First-principles data

* low-density amorphous InGaZnO4 (5.53 g/cm³), In atom (neighbours O at 2.02, 2.05, 2.13, 2.14 and 2.62 Å; nearest metal Zn at 3.08 Å; 2.41 Å from the defect) at an O vacancy (charge +2; the missing O was bonded to 3 In and 1 Zn; nearest metals In at 2.2 Å, In at 2.4 Å, In at 2.8 Å, In at 3.3 Å and Zn at 3.5 Å): HSE06 ΔSCF on r²SCAN geometries (remark: not checked against measurements; a learned potential made the glass; includes a lasting rearrangement of the glass; without the cell's charged background, about 0.2 eV higher per unit of positive charge) EB(In 3d) − ⟨EB(In 3d, defect-free film)⟩ 0.20 eV